Calculated properties

Within transition-state theory on RPBE//r²SCAN+rVV10, the etch step (*Ge)GeCl3 + *Ge-Cl → *Ge + *Ge + GeCl4(g) (GeCl4 leaving, with a neighbour's Cl; once the site has reacted with 2 Cl2) on Si0.5Ge0.5(100)-(2×1), with one Cl on each dimer atom (at a site where one Ge atom starts bonded to Cl at 2.17, Cl at 2.17, Cl at 2.18, Ge at 2.57 Å, 1.22 nm² cell) (remark: r2SCAN+rVV10 missed its lab check on barriers; a lower path may exist; includes the strain of a crowded layer; one random arrangement of the alloy) is found to have a common logarithm of the elementary-step rate constant in s⁻¹ at 25 °C, referenced to an intermediate of 9.5, a common logarithm of the elementary-step rate constant in s⁻¹ at 250 °C, referenced to an intermediate of 10.9 and a common logarithm of the elementary-step rate constant in s⁻¹ at 600 °C, referenced to an intermediate of 11.7.
A C atom (in CH3AlClO3; bonded to 2 H, O and Al) of the adsorbed product of the step O-AlMeCl* + O3 → O-AlCl(CH2-OOOH)* (earlier: AlMe2Cl monomer binds at O-H and loses Me as CH4) on surface-hydroxylated (0001) α-Al2O3 (areal density of bridging OH = 15.3 nm⁻²) (coverage = 0.73/nm2) was studied in r²SCAN ΔSCF on r²SCAN+rVV10 geometries (remark: not checked against measurements; the product may have lower forms), where its C 1s core-level shift with respect to C bound to 3 H and Al in gaseous dimethylaluminum chloride equals -1.01 eV, its initial-state component of the C 1s core-level binding energy shift, referenced to C bonded to 3 H and Al in isolated gas-phase AlMe2Cl equals 0.08 eV and its screening (final-state) component of the C 1s XPS shift relative to C bonded to 3 H and Al in free Me2AlCl molecules equals -1.09 eV.
Within HSE06-D3(BJ)//r²SCAN+rVV10, the reaction N-H* + Si(NCO)4 → N-Si(NCO)3* + HNCO (first ligand exchange) on β-Si3N4(0001) terminated with 6.0 NH2 and 6.0 NH groups per nm² (lateral cell size 1.50 nm²) (remark: r2SCAN+rVV10 missed its lab check on barriers) is found to have a ΔE‡ relative to the adsorbed reactants of 0.29 eV, a relative energy of the TS (separated reactants = 0) of -0.50 eV, a reverse barrier from the adsorbed products of 0.61 eV and an effective barrier with desorption included (largest climb from any state to a later one along the reaction path) of 0.48 eV.
Within binary-encounter-Bethe (BEB) theory on G0W0 levels//ωB97X-D3(BJ), gaseous GaHFCl (name: chlorofluorohydridogallium) (remark: not checked against measurements) is found to have a Maxwellian electron-impact ionization rate coefficient at T_e = 2 eV of 8.2e-17 m³/s, a Maxwellian electron-impact ionization rate coefficient at T_e = 3 eV of 9.3e-16 m³/s, a Maxwellian electron-impact ionization rate coefficient at T_e = 5 eV of 7.5e-15 m³/s and a Maxwellian electron-impact ionization rate coefficient at T_e = 10 eV of 4.5e-14 m³/s.
The reaction Si-O + H2S → Si-SH + H-O of one molecule with one Si-O bond in fluorosilicate glass (SiOF) with 7% F (modelled as Si36F8O68) (at one 1.62 Å bond picked for a low transition state, with the attacked Si bonded to 1 F and 3 O, and the leaving O to 2 Si at an angle of 122° to the bond, before the molecule comes) was studied in r²SCAN+rVV10 (remark: the glass is a bond-switching model), where its attacked-Si Bader charge equals 3.27 e and its Bader charge of the leaving oxygen equals -1.62 e.
Within r²SCAN, substitutional Mg on the Cu site in amorphous Cu50Zr50 (averaged over sites) (remark: not checked against measurements; a learned potential made the glass) is found to have a site-substitution energy against elemental bulk Mg and Cu of 1.14 eV.
CH2CHO(ads) on Pt(111) was studied in r²SCAN+rVV10//rev-vdW-DF2 (remark: the same calculation in rev-vdW-DF2 missed its lab check), where its ΔE_f (vs. CH4(g), H2O(g), H2(g)) equals 2.30 eV.
Vanadium (V, which isn't a vacancy) on Ti's site in rutile TiO2 in P42/mnm (charge 0, spin 1/2, about C2v symmetry, nucleus: O with 3 Ti at 1.93 to 2.00 Å, 5.45 Å from the atom with the most spin, mean of 4 alike) was studied in DD-PBE0 on HSE06 geometries (remark: its structure isn't quite that of the measured centre; the sign means little, as η is near 1), where its ¹⁷O NQCC equals 1.39 MHz.
Within HSE06 ΔSCF on r²SCAN+rVV10 geometries, a C atom (in a molecule with no bond to the surface; bonded to 3 H and C; C-C 1.53 Å) of intact adsorbed 2,2,6,6-tetramethyl-3,5-heptanedione (enol) on low-cristobalite SiO2 (101) facet carrying trimethylsilyloxy groups at 2.4/nm² and OH at 2.4/nm² (coverage = 0.61/nm2) (remark: its lab check passed, but had no case like this; one of several forms of this termination) is found to have an E_B(C 1s) (adsorbate-free surface E_vac = 0, calibrated to one experimental line) of 289.52 eV.
Within LAK on r²SCAN geometries, bulk AlN (P63mc) in which oxygen occupies 6.25% of the nitrogen positions (impurity density 3.0×10²¹ cm⁻³) (neutral dopants in a periodic supercell, undoped r2SCAN lattice parameters, without SOC) (remark: the same calculation in HSE06 missed its lab check; the sampled k-points may miss some valleys) is found to have an optical effective mass of the conduction electrons of 0.566 mₑ and an intraband plasma frequency of 2.71 eV.
Within binary-encounter-Bethe (BEB) theory on G0W0 levels//ωB97X-D3(BJ), gaseous InMe2(SMe) (name: (methanethiolato)dimethylindium) (remark: this method missed its lab check) is found to have a total electron ionization (EI) cross-section maximum of 18.7 Å².
An atomic N adsorbate on the (111)-oriented surface of Ir in Fm-3m (unreconstructed, B step (close-packed, triangular microfacet), vicinal (332), terrace width 12.5 Å, 1 N per 8.1 Å of step, N at the step bonded to 1 terrace, 1 step-edge and 2 step-foot Ir) was studied in GGA-PBEsol, where its z − z(unrelaxed step edge) equals -0.94 Å, its signed horizontal distance from the ideal, unrelaxed step edge (downhill positive) equals 1.65 Å and its d_min(N-Ir) equals 1.99 Å.